Simulation summary

formula	space group	theory	c44 [GPa]	VRH Poisson's ratio	polycrystalline P-wave velocity [km/s]	S-wave velocity of the polycrystalline material [km/s]	elastic-constant Debye temperature T_D [K]
tetragonal barium cadmium silver germanide BaCdAgGe2	I-4m2, No. 119	PET-OMAD-S (machine-learned potential)	42.39	0.265	3.717	2.101	244.5
tetragonal LaGaSiN	P4/nmm, No. 129	PET-OMat-S (machine-learned potential)	31.77	0.371	4.381	1.981	253.1